Calculated properties

| formula | space group | system | theory | remark | energy relative to the P-1 order with 67% unlike pairs [meV/atom] |
|---|---|---|---|---|---|
| Mn2 S8 Ti1 V1 | P-1, #2 | P-1 order with 33% unlike pairs | hybrid DFT (HSE06) | doubtful: it includes the strain energy of another functional's geometry | -5.681 |